Negative charge carriers (e⁻) in Ag2SiSe3 (space group Cc, #9) was studied in HSE06 with spin–orbit coupling, where its S at carrier concentration 1e+18 cm⁻³ and T = 900 K equals -444 μV/K, its S at carrier concentration 1e+19 cm⁻³ and T = 900 K equals -252 μV/K and its S at carrier concentration 1e+20 cm⁻³ and T = 900 K equals -98 μV/K.

Negative charge carriers (e⁻) in CdBeSe2 (space group Pna21, #33) was studied in HSE06 with spin–orbit coupling, where its S at carrier concentration 1e+18 cm⁻³ and T = 900 K equals -429 μV/K, its S at carrier concentration 1e+19 cm⁻³ and T = 900 K equals -238 μV/K and its S at carrier concentration 1e+20 cm⁻³ and T = 900 K equals -88 μV/K.

P-type carriers in stannous sulfide (SnS) (space group P-1, #2) was studied in HSE06 with spin–orbit coupling, where its S at carrier concentration 1e+18 cm⁻³ and T = 900 K equals 578 μV/K, its S at carrier concentration 1e+19 cm⁻³ and T = 900 K equals 400 μV/K, its S at carrier concentration 1e+20 cm⁻³ and T = 900 K equals 215 μV/K and its S at carrier concentration 1e+21 cm⁻³ and T = 900 K equals 78 μV/K.

Within HSE06 with spin–orbit coupling, negative charge carriers (e⁻) in Hg3BeTe4 (space group I-42m, #121) is found to have a S at carrier concentration 1e+18 cm⁻³ and T = 900 K of -288 μV/K and a S at carrier concentration 1e+19 cm⁻³ and T = 900 K of -142 μV/K.

Negative charge carriers (e⁻) in silicon(IV) oxide (SiO2) (space group P6322, #182) was studied in r2SCAN with spin–orbit coupling, where its S at carrier concentration 1e+18 cm⁻³ and T = 900 K equals -564 μV/K, its S at carrier concentration 1e+19 cm⁻³ and T = 900 K equals -367 μV/K and its S at carrier concentration 1e+20 cm⁻³ and T = 900 K equals -181 μV/K.

Electrons in Ca3C3Se (space group P-6m2) was studied in r2SCAN with spin–orbit coupling, where its S at carrier concentration 1e+18 cm⁻³ and T = 900 K equals -773 μV/K, its S at carrier concentration 1e+19 cm⁻³ and T = 900 K equals -579 μV/K, its S at carrier concentration 1e+20 cm⁻³ and T = 900 K equals -380 μV/K and its S at carrier concentration 1e+21 cm⁻³ and T = 900 K equals -181 μV/K.

Within r2SCAN with spin–orbit coupling, negative charge carriers (e⁻) in Sr2Pt3O8 (space group C2/m, #12) (remark: The undoped crystal's own electrons and holes change the coefficient by 10 μV/K or more up to 10¹⁸ per cm³ at 900 K, and the second set's often at heavier doping and lower temperature too. Those values hang on the gap, and on giving electrons and holes the same relaxation time. r2SCAN usually makes a gap too narrow. HSE06 gives these bands a gap of 2.90 eV) is found to have a S at carrier concentration 1e+18 cm⁻³ and T = 900 K of -757 μV/K, a S at carrier concentration 1e+19 cm⁻³ and T = 900 K of -570 μV/K, a S at carrier concentration 1e+20 cm⁻³ and T = 900 K of -372 μV/K and a S at carrier concentration 1e+21 cm⁻³ and T = 900 K of -174 μV/K.

Negative charge carriers (e⁻) in Sr5Si3 (space group I4/mcm, #140) was studied in r2SCAN with spin–orbit coupling (remark: The undoped crystal's own electrons and holes change the coefficient by 10 μV/K or more up to 10²¹ per cm³ at 300 K, up to 10²¹ at 600 K and up to 10²¹ at 900 K, and the second set's often at heavier doping and lower temperature too. Those values, of which some even have their sign reversed, hang on the overlap, and on giving electrons and holes the same relaxation time. r2SCAN can close a real gap. HSE06 gives these bands no gap), where its S at carrier concentration 1e+18 cm⁻³ and T = 900 K equals 0 μV/K, its S at carrier concentration 1e+19 cm⁻³ and T = 900 K equals 0 μV/K, its S at carrier concentration 1e+20 cm⁻³ and T = 900 K equals -2 μV/K and its S at carrier concentration 1e+21 cm⁻³ and T = 900 K equals -24 μV/K.

Within r2SCAN with spin–orbit coupling, negative charge carriers (e⁻) in CaB2C2 (space group I4/mcm, #140) (remark: The undoped crystal's own electrons and holes change the coefficient by 10 μV/K or more up to 10¹⁸ per cm³ at 600 K and up to 10¹⁹ at 900 K, and the second set's often at heavier doping and lower temperature too. Those values hang on the gap, and on giving electrons and holes the same relaxation time. r2SCAN usually makes a gap too narrow. HSE06 gives these bands a gap of 0.98 eV) is found to have a S at carrier concentration 1e+18 cm⁻³ and T = 900 K of -71 μV/K, a S at carrier concentration 1e+19 cm⁻³ and T = 900 K of -367 μV/K, a S at carrier concentration 1e+20 cm⁻³ and T = 900 K of -265 μV/K and a S at carrier concentration 1e+21 cm⁻³ and T = 900 K of -115 μV/K.

Within HSE06 with spin–orbit coupling, negative charge carriers (e⁻) in Na2CuAs (space group Cmcm, #63) is found to have a S at carrier concentration 1e+18 cm⁻³ and T = 900 K of -620 μV/K, a S at carrier concentration 1e+19 cm⁻³ and T = 900 K of -423 μV/K, a S at carrier concentration 1e+20 cm⁻³ and T = 900 K of -235 μV/K and a S at carrier concentration 1e+21 cm⁻³ and T = 900 K of -89 μV/K.

Holes in CdInAsS (space group R3m) was studied in r2SCAN with spin–orbit coupling (remark: The undoped crystal's own electrons and holes change the coefficient by 10 μV/K or more up to 10¹⁸ per cm³ at 600 K and up to 10¹⁹ at 900 K, and the second set's often at heavier doping and lower temperature too. Those values, of which some even have their sign reversed, hang on the gap, and on giving electrons and holes the same relaxation time. r2SCAN usually makes a gap too narrow. HSE06 gives these bands a gap of 0.80 eV), where its S at carrier concentration 1e+18 cm⁻³ and T = 900 K equals -5 μV/K, its S at carrier concentration 1e+19 cm⁻³ and T = 900 K equals 377 μV/K, its S at carrier concentration 1e+20 cm⁻³ and T = 900 K equals 227 μV/K and its S at carrier concentration 1e+21 cm⁻³ and T = 900 K equals 94 μV/K.

P-type carriers in BaAg2SnSe4 (space group I222, #23) was studied in r2SCAN with spin–orbit coupling (remark: The undoped crystal's own electrons and holes change the coefficient by 10 μV/K or more up to 10¹⁸ per cm³ at 600 K and up to 10¹⁹ at 900 K, and the second set's often at heavier doping and lower temperature too. Those values hang on the gap, and on giving electrons and holes the same relaxation time. r2SCAN usually makes a gap too narrow. HSE06 gives these bands a gap of 0.88 eV), where its S at carrier concentration 1e+18 cm⁻³ and T = 900 K equals 87 μV/K, its S at carrier concentration 1e+19 cm⁻³ and T = 900 K equals 285 μV/K and its S at carrier concentration 1e+20 cm⁻³ and T = 900 K equals 148 μV/K.

Within HSE06 with spin–orbit coupling, negative charge carriers (e⁻) in Cu2HfS3 (space group P21/m, #11) is found to have a S at carrier concentration 1e+18 cm⁻³ and T = 900 K of -693 μV/K, a S at carrier concentration 1e+19 cm⁻³ and T = 900 K of -497 μV/K, a S at carrier concentration 1e+20 cm⁻³ and T = 900 K of -298 μV/K and a S at carrier concentration 1e+21 cm⁻³ and T = 900 K of -97 μV/K.

P-type carriers in In3SbS6 (space group P21/m, #11) was studied in HSE06 with spin–orbit coupling, where its S at carrier concentration 1e+18 cm⁻³ and T = 900 K equals 747 μV/K, its S at carrier concentration 1e+19 cm⁻³ and T = 900 K equals 548 μV/K, its S at carrier concentration 1e+20 cm⁻³ and T = 900 K equals 351 μV/K and its S at carrier concentration 1e+21 cm⁻³ and T = 900 K equals 159 μV/K.

Within r2SCAN with spin–orbit coupling, holes in half-Heusler HfPdSn (space group F-43m) (remark: The undoped crystal's own electrons and holes change the coefficient by 10 μV/K or more up to 10¹⁹ per cm³ at 600 K and up to 10²⁰ at 900 K, and the second set's often at heavier doping and lower temperature too. Those values, of which some even have their sign reversed, hang on the gap, and on giving electrons and holes the same relaxation time. HSE06 gives these bands a gap of 0.57 eV) is found to have a S at carrier concentration 1e+18 cm⁻³ and T = 900 K of -19 μV/K, a S at carrier concentration 1e+19 cm⁻³ and T = 900 K of 98 μV/K, a S at carrier concentration 1e+20 cm⁻³ and T = 900 K of 296 μV/K and a S at carrier concentration 1e+21 cm⁻³ and T = 900 K of 135 μV/K.

Negative charge carriers (e⁻) in NiHg4 (space group Im-3m, #229) was studied in r2SCAN with spin–orbit coupling (remark: The undoped crystal's own electrons and holes change the coefficient by 10 μV/K or more up to 10²¹ per cm³ at 300 K, up to 10²¹ at 600 K and up to 10²¹ at 900 K, and the second set's often at heavier doping and lower temperature too. Those values, of which some even have their sign reversed, hang on the overlap, and on giving electrons and holes the same relaxation time), where its S at carrier concentration 1e+18 cm⁻³ and T = 900 K equals 5 μV/K, its S at carrier concentration 1e+19 cm⁻³ and T = 900 K equals 5 μV/K, its S at carrier concentration 1e+20 cm⁻³ and T = 900 K equals 5 μV/K and its S at carrier concentration 1e+21 cm⁻³ and T = 900 K equals 3 μV/K.

Holes in PbAs2O6 (space group P-31m) was studied in r2SCAN with spin–orbit coupling, where its S at carrier concentration 1e+18 cm⁻³ and T = 900 K equals 670 μV/K, its S at carrier concentration 1e+19 cm⁻³ and T = 900 K equals 472 μV/K, its S at carrier concentration 1e+20 cm⁻³ and T = 900 K equals 281 μV/K and its S at carrier concentration 1e+21 cm⁻³ and T = 900 K equals 133 μV/K.

Within r2SCAN with spin–orbit coupling, p-type carriers in β-zirconium nitride iodide (remark: The undoped crystal's own electrons and holes change the coefficient by 10 μV/K or more up to 10¹⁸ per cm³ at 600 K and up to 10¹⁹ at 900 K, and the second set's often at heavier doping and lower temperature too. Those values hang on the gap, and on giving electrons and holes the same relaxation time. r2SCAN usually makes a gap too narrow. HSE06 gives these bands a gap of 1.07 eV) is found to have a S at carrier concentration 1e+18 cm⁻³ and T = 900 K of 84 μV/K, a S at carrier concentration 1e+19 cm⁻³ and T = 900 K of 319 μV/K, a S at carrier concentration 1e+20 cm⁻³ and T = 900 K of 206 μV/K and a S at carrier concentration 1e+21 cm⁻³ and T = 900 K of 72 μV/K.

Within HSE06 with spin–orbit coupling, negative charge carriers (e⁻) in scheelite-type strontium molybdate(VI) (space group I41/a, #88) is found to have a S at carrier concentration 1e+18 cm⁻³ and T = 900 K of -782 μV/K, a S at carrier concentration 1e+19 cm⁻³ and T = 900 K of -584 μV/K, a S at carrier concentration 1e+20 cm⁻³ and T = 900 K of -387 μV/K and a S at carrier concentration 1e+21 cm⁻³ and T = 900 K of -200 μV/K.

Negative charge carriers (e⁻) in strontium scandate (SrSc2O4) (space group Fd-3m, #227) was studied in HSE06 with spin–orbit coupling, where its S at carrier concentration 1e+18 cm⁻³ and T = 900 K equals -681 μV/K, its S at carrier concentration 1e+19 cm⁻³ and T = 900 K equals -483 μV/K, its S at carrier concentration 1e+20 cm⁻³ and T = 900 K equals -289 μV/K and its S at carrier concentration 1e+21 cm⁻³ and T = 900 K equals -122 μV/K.

Within r2SCAN with spin–orbit coupling, negative charge carriers (e⁻) in γ-elemental boron is found to have a S at carrier concentration 1e+18 cm⁻³ and T = 900 K of -706 μV/K, a S at carrier concentration 1e+19 cm⁻³ and T = 900 K of -508 μV/K, a S at carrier concentration 1e+20 cm⁻³ and T = 900 K of -311 μV/K and a S at carrier concentration 1e+21 cm⁻³ and T = 900 K of -129 μV/K.

P-type carriers in Sr4Sn4O11 (space group Pm, #6) was studied in HSE06 with spin–orbit coupling, where its S at carrier concentration 1e+18 cm⁻³ and T = 900 K equals -100 μV/K, its S at carrier concentration 1e+19 cm⁻³ and T = 900 K equals 395 μV/K, its S at carrier concentration 1e+20 cm⁻³ and T = 900 K equals 266 μV/K and its S at carrier concentration 1e+21 cm⁻³ and T = 900 K equals 86 μV/K.

Within HSE06 with spin–orbit coupling, p-type carriers in NaCd4P3 (space group R-3m, #166) is found to have a S at carrier concentration 1e+18 cm⁻³ and T = 900 K of 226 μV/K, a S at carrier concentration 1e+19 cm⁻³ and T = 900 K of 431 μV/K, a S at carrier concentration 1e+20 cm⁻³ and T = 900 K of 247 μV/K and a S at carrier concentration 1e+21 cm⁻³ and T = 900 K of 104 μV/K.

Within HSE06 with spin–orbit coupling, p-type carriers in LiSrN (space group P42/mmc, #131) is found to have a S at carrier concentration 1e+18 cm⁻³ and T = 900 K of 686 μV/K, a S at carrier concentration 1e+19 cm⁻³ and T = 900 K of 525 μV/K, a S at carrier concentration 1e+20 cm⁻³ and T = 900 K of 330 μV/K and a S at carrier concentration 1e+21 cm⁻³ and T = 900 K of 159 μV/K.